DFT results

Q: What does binary-encounter-Bethe (BEB) theory on Hartree-Fock orbitals with an ωB97M-V threshold give for gaseous Mo(NtBu)(NMe2) (name: (tert-butylimido)(dimethylamido)molybdenum) (remark: not checked against measurements; Hartree-Fock's electronic state may differ from DFT's)?
A: The electron-impact ionization rate coefficient (Maxwellian electrons, kT = 2 eV) is 1e-15 m³/s, the electron-impact ionization rate coefficient (Maxwellian electrons, kT = 3 eV) is 6.3e-15 m³/s, the electron-impact ionization rate coefficient (Maxwellian electrons, kT = 5 eV) is 3.6e-14 m³/s and the electron-impact ionization rate coefficient (Maxwellian electrons, kT = 10 eV) is 1.8e-13 m³/s.

Task: estimate the binary-encounter-Bethe (BEB) theory on Hartree-Fock orbitals with an ωB97M-V threshold result for gaseous ZrF3(NH2) (name: amidotrifluorozirconium) (remark: not checked against measurements; Hartree-Fock's electronic state may differ from DFT's).
Answer: electron-impact ionization rate coefficient (Maxwellian electrons, kT = 2 eV) 7.9e-17 m³/s, electron-impact ionization rate coefficient (Maxwellian electrons, kT = 3 eV) 7.5e-16 m³/s, electron-impact ionization rate coefficient (Maxwellian electrons, kT = 5 eV) 6e-15 m³/s and electron-impact ionization rate coefficient (Maxwellian electrons, kT = 10 eV) 4e-14 m³/s

Task: estimate the binary-encounter-Bethe (BEB) theory on Hartree-Fock orbitals with an ωB97M-V threshold result for gaseous NEt2 (name: diethylaminyl radical) (remark: not checked against measurements).
Answer: electron-impact ionization rate coefficient (Maxwellian electrons, kT = 2 eV) 1.9e-16 m³/s, electron-impact ionization rate coefficient (Maxwellian electrons, kT = 3 eV) 1.7e-15 m³/s, electron-impact ionization rate coefficient (Maxwellian electrons, kT = 5 eV) 1.3e-14 m³/s and electron-impact ionization rate coefficient (Maxwellian electrons, kT = 10 eV) 7.7e-14 m³/s

Task: estimate the binary-encounter-Bethe (BEB) theory on Hartree-Fock orbitals with an ωB97M-V threshold result for gaseous B(O)Me (name: methyloxoboron) (remark: not checked against measurements).
Answer: electron-impact ionization rate coefficient (Maxwellian electrons, kT = 2 eV) 4.3e-17 m³/s, electron-impact ionization rate coefficient (Maxwellian electrons, kT = 3 eV) 5.3e-16 m³/s, electron-impact ionization rate coefficient (Maxwellian electrons, kT = 5 eV) 4.8e-15 m³/s and electron-impact ionization rate coefficient (Maxwellian electrons, kT = 10 eV) 3.1e-14 m³/s

Task: estimate the binary-encounter-Bethe (BEB) theory on Hartree-Fock orbitals with an ωB97M-V threshold result for gaseous MnI (name: manganese monoiodide) (remark: not checked against measurements; Hartree-Fock's electronic state may differ from DFT's).
Answer: electron-impact ionization rate coefficient (Maxwellian electrons, kT = 2 eV) 1e-15 m³/s, electron-impact ionization rate coefficient (Maxwellian electrons, kT = 3 eV) 5.7e-15 m³/s, electron-impact ionization rate coefficient (Maxwellian electrons, kT = 5 eV) 2.6e-14 m³/s and electron-impact ionization rate coefficient (Maxwellian electrons, kT = 10 eV) 9.8e-14 m³/s

Task: estimate the binary-encounter-Bethe (BEB) theory on Hartree-Fock orbitals with an ωB97M-V threshold result for gaseous Ga(iPr)2 (name: diisopropylgallium) (remark: not checked against measurements).
Answer: electron-impact ionization rate coefficient (Maxwellian electrons, kT = 2 eV) 1e-15 m³/s, electron-impact ionization rate coefficient (Maxwellian electrons, kT = 3 eV) 5.7e-15 m³/s, electron-impact ionization rate coefficient (Maxwellian electrons, kT = 5 eV) 3e-14 m³/s and electron-impact ionization rate coefficient (Maxwellian electrons, kT = 10 eV) 1.4e-13 m³/s

Task: estimate the binary-encounter-Bethe (BEB) theory on Hartree-Fock orbitals with an ωB97M-V threshold result for gaseous GeH3(OiPr) (name: isopropoxygermane) (remark: not checked against measurements).
Answer: electron-impact ionization rate coefficient (Maxwellian electrons, kT = 2 eV) 2.1e-16 m³/s, electron-impact ionization rate coefficient (Maxwellian electrons, kT = 3 eV) 2e-15 m³/s, electron-impact ionization rate coefficient (Maxwellian electrons, kT = 5 eV) 1.5e-14 m³/s and electron-impact ionization rate coefficient (Maxwellian electrons, kT = 10 eV) 8.7e-14 m³/s

Q: What does binary-encounter-Bethe (BEB) theory on Hartree-Fock orbitals with an ωB97M-V threshold give for gaseous CF3CO (name: trifluoroacetyl radical) (remark: not checked against measurements)?
A: The electron-impact ionization rate coefficient (Maxwellian electrons, kT = 2 eV) is 4.3e-17 m³/s, the electron-impact ionization rate coefficient (Maxwellian electrons, kT = 3 eV) is 3.8e-16 m³/s, the electron-impact ionization rate coefficient (Maxwellian electrons, kT = 5 eV) is 3.3e-15 m³/s and the electron-impact ionization rate coefficient (Maxwellian electrons, kT = 10 eV) is 2.5e-14 m³/s.

Q: What does binary-encounter-Bethe (BEB) theory on Hartree-Fock orbitals with an ωB97M-V threshold give for gaseous TaCl5(py) (name: pentachloro(pyridine)tantalum) (remark: not checked against measurements; Hartree-Fock's electronic state may differ from DFT's)?
A: The electron-impact ionization rate coefficient (Maxwellian electrons, kT = 2 eV) is 4.4e-16 m³/s, the electron-impact ionization rate coefficient (Maxwellian electrons, kT = 3 eV) is 4.5e-15 m³/s, the electron-impact ionization rate coefficient (Maxwellian electrons, kT = 5 eV) is 3.4e-14 m³/s and the electron-impact ionization rate coefficient (Maxwellian electrons, kT = 10 eV) is 1.9e-13 m³/s.

Q: What does binary-encounter-Bethe (BEB) theory on Hartree-Fock orbitals with an ωB97M-V threshold give for gaseous InCl2 (name: indium dichloride) (remark: not checked against measurements)?
A: The electron-impact ionization rate coefficient (Maxwellian electrons, kT = 2 eV) is 2.6e-16 m³/s, the electron-impact ionization rate coefficient (Maxwellian electrons, kT = 3 eV) is 2.2e-15 m³/s, the electron-impact ionization rate coefficient (Maxwellian electrons, kT = 5 eV) is 1.4e-14 m³/s and the electron-impact ionization rate coefficient (Maxwellian electrons, kT = 10 eV) is 7.3e-14 m³/s.

Q: What does binary-encounter-Bethe (BEB) theory on Hartree-Fock orbitals with an ωB97M-V threshold give for gaseous GaCl2(OH2) (name: aquadichlorogallium) (remark: not checked against measurements)?
A: The electron-impact ionization rate coefficient (Maxwellian electrons, kT = 2 eV) is 3.1e-16 m³/s, the electron-impact ionization rate coefficient (Maxwellian electrons, kT = 3 eV) is 2.4e-15 m³/s, the electron-impact ionization rate coefficient (Maxwellian electrons, kT = 5 eV) is 1.6e-14 m³/s and the electron-impact ionization rate coefficient (Maxwellian electrons, kT = 10 eV) is 8e-14 m³/s.

Q: What does binary-encounter-Bethe (BEB) theory on Hartree-Fock orbitals with an ωB97M-V threshold give for gaseous Al(EtCp)Me2 (name: (ethylcyclopentadienyl)dimethylaluminium) (remark: not checked against measurements)?
A: The electron-impact ionization rate coefficient (Maxwellian electrons, kT = 2 eV) is 8.8e-16 m³/s, the electron-impact ionization rate coefficient (Maxwellian electrons, kT = 3 eV) is 5.9e-15 m³/s, the electron-impact ionization rate coefficient (Maxwellian electrons, kT = 5 eV) is 3.5e-14 m³/s and the electron-impact ionization rate coefficient (Maxwellian electrons, kT = 10 eV) is 1.7e-13 m³/s.

Task: estimate the binary-encounter-Bethe (BEB) theory on Hartree-Fock orbitals with an ωB97M-V threshold result for gaseous SnCl3Br (name: bromotrichlorotin) (remark: not checked against measurements).
Answer: electron-impact ionization rate coefficient (Maxwellian electrons, kT = 2 eV) 2.4e-16 m³/s, electron-impact ionization rate coefficient (Maxwellian electrons, kT = 3 eV) 2.5e-15 m³/s, electron-impact ionization rate coefficient (Maxwellian electrons, kT = 5 eV) 1.9e-14 m³/s and electron-impact ionization rate coefficient (Maxwellian electrons, kT = 10 eV) 1.1e-13 m³/s

Q: What does binary-encounter-Bethe (BEB) theory on Hartree-Fock orbitals with an ωB97M-V threshold give for gaseous TiBr (name: titanium monobromide) (remark: not checked against measurements; Hartree-Fock's electronic state may differ from DFT's)?
A: The electron-impact ionization rate coefficient (Maxwellian electrons, kT = 2 eV) is 1.1e-15 m³/s, the electron-impact ionization rate coefficient (Maxwellian electrons, kT = 3 eV) is 5.4e-15 m³/s, the electron-impact ionization rate coefficient (Maxwellian electrons, kT = 5 eV) is 2.4e-14 m³/s and the electron-impact ionization rate coefficient (Maxwellian electrons, kT = 10 eV) is 8.7e-14 m³/s.

Task: estimate the binary-encounter-Bethe (BEB) theory on Hartree-Fock orbitals with an ωB97M-V threshold result for gaseous C2HF3 (name: trifluoroethylene) (remark: not checked against measurements).
Answer: electron-impact ionization rate coefficient (Maxwellian electrons, kT = 2 eV) 7.2e-17 m³/s, electron-impact ionization rate coefficient (Maxwellian electrons, kT = 3 eV) 5.9e-16 m³/s, electron-impact ionization rate coefficient (Maxwellian electrons, kT = 5 eV) 4.2e-15 m³/s and electron-impact ionization rate coefficient (Maxwellian electrons, kT = 10 eV) 2.7e-14 m³/s

Task: estimate the binary-encounter-Bethe (BEB) theory on Hartree-Fock orbitals with an ωB97M-V threshold result for gaseous SnHEt (name: ethylhydridotin) (remark: not checked against measurements).
Answer: electron-impact ionization rate coefficient (Maxwellian electrons, kT = 2 eV) 7.5e-16 m³/s, electron-impact ionization rate coefficient (Maxwellian electrons, kT = 3 eV) 4.4e-15 m³/s, electron-impact ionization rate coefficient (Maxwellian electrons, kT = 5 eV) 2.2e-14 m³/s and electron-impact ionization rate coefficient (Maxwellian electrons, kT = 10 eV) 9.2e-14 m³/s

Task: estimate the binary-encounter-Bethe (BEB) theory on Hartree-Fock orbitals with an ωB97M-V threshold result for gaseous InMe3(PMe3) (name: trimethyl(trimethylphosphine)indium) (remark: not checked against measurements).
Answer: electron-impact ionization rate coefficient (Maxwellian electrons, kT = 2 eV) 1e-15 m³/s, electron-impact ionization rate coefficient (Maxwellian electrons, kT = 3 eV) 6.7e-15 m³/s, electron-impact ionization rate coefficient (Maxwellian electrons, kT = 5 eV) 3.8e-14 m³/s and electron-impact ionization rate coefficient (Maxwellian electrons, kT = 10 eV) 1.9e-13 m³/s

Q: What does binary-encounter-Bethe (BEB) theory on Hartree-Fock orbitals with an ωB97M-V threshold give for gaseous HfCp(NH2)2 (name: diamido(cyclopentadienyl)hafnium) (remark: not checked against measurements; Hartree-Fock's electronic state may differ from DFT's)?
A: The electron-impact ionization rate coefficient (Maxwellian electrons, kT = 2 eV) is 2e-15 m³/s, the electron-impact ionization rate coefficient (Maxwellian electrons, kT = 3 eV) is 9.2e-15 m³/s, the electron-impact ionization rate coefficient (Maxwellian electrons, kT = 5 eV) is 4.1e-14 m³/s and the electron-impact ionization rate coefficient (Maxwellian electrons, kT = 10 eV) is 1.7e-13 m³/s.

Task: estimate the binary-encounter-Bethe (BEB) theory on Hartree-Fock orbitals with an ωB97M-V threshold result for gaseous BOI (name: iodooxoboron) (remark: not checked against measurements).
Answer: electron-impact ionization rate coefficient (Maxwellian electrons, kT = 2 eV) 1.8e-16 m³/s, electron-impact ionization rate coefficient (Maxwellian electrons, kT = 3 eV) 1.6e-15 m³/s, electron-impact ionization rate coefficient (Maxwellian electrons, kT = 5 eV) 1e-14 m³/s and electron-impact ionization rate coefficient (Maxwellian electrons, kT = 10 eV) 5.4e-14 m³/s

Q: What does binary-encounter-Bethe (BEB) theory on Hartree-Fock orbitals with an ωB97M-V threshold give for gaseous Mg(OH)(OtBu) (name: (tert-butoxo)(hydroxo)magnesium) (remark: not checked against measurements)?
A: The electron-impact ionization rate coefficient (Maxwellian electrons, kT = 2 eV) is 3.8e-16 m³/s, the electron-impact ionization rate coefficient (Maxwellian electrons, kT = 3 eV) is 3.1e-15 m³/s, the electron-impact ionization rate coefficient (Maxwellian electrons, kT = 5 eV) is 2.1e-14 m³/s and the electron-impact ionization rate coefficient (Maxwellian electrons, kT = 10 eV) is 1.1e-13 m³/s.

Q: What does binary-encounter-Bethe (BEB) theory on Hartree-Fock orbitals with an ωB97M-V threshold give for gaseous Al(SiH3)2 (name: bis(silyl)aluminium) (remark: not checked against measurements)?
A: The electron-impact ionization rate coefficient (Maxwellian electrons, kT = 2 eV) is 1.1e-15 m³/s, the electron-impact ionization rate coefficient (Maxwellian electrons, kT = 3 eV) is 6.1e-15 m³/s, the electron-impact ionization rate coefficient (Maxwellian electrons, kT = 5 eV) is 3e-14 m³/s and the electron-impact ionization rate coefficient (Maxwellian electrons, kT = 10 eV) is 1.2e-13 m³/s.

Q: What does binary-encounter-Bethe (BEB) theory on Hartree-Fock orbitals with an ωB97M-V threshold give for gaseous H2NO (name: aminoxyl radical) (remark: not checked against measurements)?
A: The electron-impact ionization rate coefficient (Maxwellian electrons, kT = 2 eV) is 6.8e-17 m³/s, the electron-impact ionization rate coefficient (Maxwellian electrons, kT = 3 eV) is 5.7e-16 m³/s, the electron-impact ionization rate coefficient (Maxwellian electrons, kT = 5 eV) is 3.9e-15 m³/s and the electron-impact ionization rate coefficient (Maxwellian electrons, kT = 10 eV) is 2.2e-14 m³/s.

Task: estimate the binary-encounter-Bethe (BEB) theory on Hartree-Fock orbitals with an ωB97M-V threshold result for gaseous GeH2Cl2 (name: dichlorogermane) (remark: not checked against measurements).
Answer: electron-impact ionization rate coefficient (Maxwellian electrons, kT = 2 eV) 1.4e-16 m³/s, electron-impact ionization rate coefficient (Maxwellian electrons, kT = 3 eV) 1.5e-15 m³/s, electron-impact ionization rate coefficient (Maxwellian electrons, kT = 5 eV) 1.2e-14 m³/s and electron-impact ionization rate coefficient (Maxwellian electrons, kT = 10 eV) 6.8e-14 m³/s

Q: What does binary-encounter-Bethe (BEB) theory on Hartree-Fock orbitals with an ωB97M-V threshold give for gaseous NbO(OMe)2 (name: dimethoxooxoniobium) (remark: not checked against measurements; Hartree-Fock's electronic state may differ from DFT's)?
A: The electron-impact ionization rate coefficient (Maxwellian electrons, kT = 2 eV) is 3.9e-16 m³/s, the electron-impact ionization rate coefficient (Maxwellian electrons, kT = 3 eV) is 2.6e-15 m³/s, the electron-impact ionization rate coefficient (Maxwellian electrons, kT = 5 eV) is 1.6e-14 m³/s and the electron-impact ionization rate coefficient (Maxwellian electrons, kT = 10 eV) is 8.5e-14 m³/s.

Task: estimate the binary-encounter-Bethe (BEB) theory on Hartree-Fock orbitals with an ωB97M-V threshold result for gaseous GeCl2(NMe2)2 (name: dichlorobis(dimethylamino)germane) (remark: not checked against measurements).
Answer: electron-impact ionization rate coefficient (Maxwellian electrons, kT = 2 eV) 4.7e-16 m³/s, electron-impact ionization rate coefficient (Maxwellian electrons, kT = 3 eV) 3.9e-15 m³/s, electron-impact ionization rate coefficient (Maxwellian electrons, kT = 5 eV) 2.7e-14 m³/s and electron-impact ionization rate coefficient (Maxwellian electrons, kT = 10 eV) 1.5e-13 m³/s

Task: estimate the binary-encounter-Bethe (BEB) theory on Hartree-Fock orbitals with an ωB97M-V threshold result for gaseous OsOF2 (name: difluorooxoosmium) (remark: not checked against measurements; Hartree-Fock's electronic state may differ from DFT's).
Answer: electron-impact ionization rate coefficient (Maxwellian electrons, kT = 2 eV) 1e-16 m³/s, electron-impact ionization rate coefficient (Maxwellian electrons, kT = 3 eV) 8.6e-16 m³/s, electron-impact ionization rate coefficient (Maxwellian electrons, kT = 5 eV) 6.2e-15 m³/s and electron-impact ionization rate coefficient (Maxwellian electrons, kT = 10 eV) 3.8e-14 m³/s

Task: estimate the binary-encounter-Bethe (BEB) theory on Hartree-Fock orbitals with an ωB97M-V threshold result for gaseous SnCl2(py) (name: dichloro(pyridine)tin) (remark: not checked against measurements).
Answer: electron-impact ionization rate coefficient (Maxwellian electrons, kT = 2 eV) 7.4e-16 m³/s, electron-impact ionization rate coefficient (Maxwellian electrons, kT = 3 eV) 5.5e-15 m³/s, electron-impact ionization rate coefficient (Maxwellian electrons, kT = 5 eV) 3.3e-14 m³/s and electron-impact ionization rate coefficient (Maxwellian electrons, kT = 10 eV) 1.6e-13 m³/s

Q: What does binary-encounter-Bethe (BEB) theory on Hartree-Fock orbitals with an ωB97M-V threshold give for gaseous IF2 (name: iodine difluoride) (remark: not checked against measurements)?
A: The electron-impact ionization rate coefficient (Maxwellian electrons, kT = 2 eV) is 6e-17 m³/s, the electron-impact ionization rate coefficient (Maxwellian electrons, kT = 3 eV) is 6.2e-16 m³/s, the electron-impact ionization rate coefficient (Maxwellian electrons, kT = 5 eV) is 5e-15 m³/s and the electron-impact ionization rate coefficient (Maxwellian electrons, kT = 10 eV) is 3.1e-14 m³/s.

Task: estimate the binary-encounter-Bethe (BEB) theory on Hartree-Fock orbitals with an ωB97M-V threshold result for gaseous MoCp2Br2 (name: dibromobis(cyclopentadienyl)molybdenum) (remark: not checked against measurements; Hartree-Fock's electronic state may differ from DFT's).
Answer: electron-impact ionization rate coefficient (Maxwellian electrons, kT = 2 eV) 2.2e-15 m³/s, electron-impact ionization rate coefficient (Maxwellian electrons, kT = 3 eV) 1.3e-14 m³/s, electron-impact ionization rate coefficient (Maxwellian electrons, kT = 5 eV) 6.4e-14 m³/s and electron-impact ionization rate coefficient (Maxwellian electrons, kT = 10 eV) 2.8e-13 m³/s

Task: estimate the binary-encounter-Bethe (BEB) theory on Hartree-Fock orbitals with an ωB97M-V threshold result for gaseous Ge2H4 (name: digermene) (remark: not checked against measurements).
Answer: electron-impact ionization rate coefficient (Maxwellian electrons, kT = 2 eV) 8.8e-16 m³/s, electron-impact ionization rate coefficient (Maxwellian electrons, kT = 3 eV) 4.9e-15 m³/s, electron-impact ionization rate coefficient (Maxwellian electrons, kT = 5 eV) 2.3e-14 m³/s and electron-impact ionization rate coefficient (Maxwellian electrons, kT = 10 eV) 9e-14 m³/s

Task: estimate the binary-encounter-Bethe (BEB) theory on Hartree-Fock orbitals with an ωB97M-V threshold result for gaseous Hf(NMe2)2(OiPr) (name: bis(dimethylamido)(isopropoxo)hafnium) (remark: not checked against measurements; Hartree-Fock's electronic state may differ from DFT's).
Answer: electron-impact ionization rate coefficient (Maxwellian electrons, kT = 2 eV) 2.1e-15 m³/s, electron-impact ionization rate coefficient (Maxwellian electrons, kT = 3 eV) 9.8e-15 m³/s, electron-impact ionization rate coefficient (Maxwellian electrons, kT = 5 eV) 4.6e-14 m³/s and electron-impact ionization rate coefficient (Maxwellian electrons, kT = 10 eV) 2.1e-13 m³/s

Q: What does binary-encounter-Bethe (BEB) theory on Hartree-Fock orbitals with an ωB97M-V threshold give for gaseous [LiBr]2 (name: lithium bromide dimer) (remark: not checked against measurements)?
A: The electron-impact ionization rate coefficient (Maxwellian electrons, kT = 2 eV) is 5.4e-16 m³/s, the electron-impact ionization rate coefficient (Maxwellian electrons, kT = 3 eV) is 4.2e-15 m³/s, the electron-impact ionization rate coefficient (Maxwellian electrons, kT = 5 eV) is 2.4e-14 m³/s and the electron-impact ionization rate coefficient (Maxwellian electrons, kT = 10 eV) is 1.1e-13 m³/s.